r2SCAN+D3(BJ) run on NbWMoSe6 (space group Cm) finished: average interlayer spacing = 6.378 Å
r2SCAN+D3(BJ) run on Zr2TiSnTe8 (space group P2/m) finished: average interlayer spacing = 6.617 Å
r2SCAN+D3(BJ) run on Sc2STe2 (space group Cm) finished: average interlayer spacing = 9.856 Å
rVV10 run on NpSe3 (space group P21/m) finished: average interlayer spacing = 9.377 Å
r2SCAN+D3(BJ) run on HfTiSnS6 (space group Cm) finished: average interlayer spacing = 5.871 Å
HSE06+D3 run on SrMg2I6 (space group C2/m) finished: average interlayer spacing = 7.187 Å
r2SCAN+D3(BJ) run on Ta2WS5Se (space group Cm) finished: average interlayer spacing = 6.147 Å
rVV10 run on AuBi2F12 (space group P-1), sheet, 2 layers (remark: doubtful: the cells may differ in a second way, such as a distortion that only some of them made, so their differences needn't come from the stated change) finished: average interlayer spacing = 4.407 Å
r2SCAN+D3(BJ) run on Bi3InSb2Te9 (space group Cm) finished: average interlayer spacing = 10.37 Å
r2SCAN+rVV10 run on HgPH3 (space group P21/m) finished: average interlayer spacing = 4.560 Å
r2SCAN+D3(BJ) run on MoVS4 (space group Cm) finished: average interlayer spacing = 5.934 Å
r2SCAN+D3(BJ) run on Bi5SbSe3Te6 (space group Cm) finished: average interlayer spacing = 10.35 Å
r2SCAN+rVV10 run on In2ZrSe3 (space group P21/m) finished: average interlayer spacing = 10.28 Å
HSE06+D3 run on ZrSn2S2Se4 (space group Cm) finished: average interlayer spacing = 6.303 Å
HSE06+D3 run on Ti2SnPtSe8 (space group C2/m) finished: average interlayer spacing = 6.195 Å
r2SCAN+rVV10 run on CoPtSe4 (space group P2/m) finished: average interlayer spacing = 5.011 Å